DFT results

| Compound | Case | Functional | Remark | Result |
|---|---|---|---|---|
| free-standing (-101) slab of monoclinic (P21/c) ZrO2 with 8 cation layers | 1 added O (peroxo) per side per 35 Å² cell | one-shot HSE06 on r2SCAN+rVV10 orbitals and geometries | this method missed its lab check; the k-mesh can miss a band edge | ionisation energy (from the bulk band edge, face with the higher vacuum level) 8.93 eV; ionisation energy (from the bulk band edge, face with the lower vacuum level) 7.80 eV |
| a free-standing (011) film of 6 cation layers cut from monoclinic (P21/c) Hf0.5Zr0.5O2 | Hf and Zr in alternate planes, bare | one-shot HSE06 on r2SCAN+rVV10 orbitals and geometries | not checked against measurements; the k-mesh can miss a band edge | ionisation energy (mean of both faces) 7.05 eV; electron affinity (mean of both faces) 1.65 eV; calculated band gap (counting any surface states) 5.40 eV |
| freestanding (001)-oriented tetragonal HfO2 (P42/nmc) thin film with a thickness of 6 cation layers | Miller indices based on a 3.6 × 3.6 × 5.2 Å unit cell, each surface carrying 2 extra O in peroxide form per 25 Å² cell | one-shot HSE06 on r2SCAN+rVV10 orbitals and geometries | this method missed its lab check; it may have no barrier to the lower form; only metastable; the k-mesh can miss a band edge | ionisation energy (from the bulk band edge, face with the higher vacuum level) 10.12 eV; ionisation energy (from the bulk band edge, face with the lower vacuum level) 8.59 eV |